| crystal | symmetry | case | functional | result |
|---|---|---|---|---|
| NaCdF3 | R3c | -1% uniaxial strain along [11-20] | DFT (PBEsol) | median energy of optical transitions 11.16 eV; E(ε) − E(0) 0.286 meV/atom; σ_uniaxial (tensile > 0) -0.500 GPa |
| CsKSnF6 | P312, #149 | - | PBEsol0 | theoretical VBM–CBM gap 8.52 eV |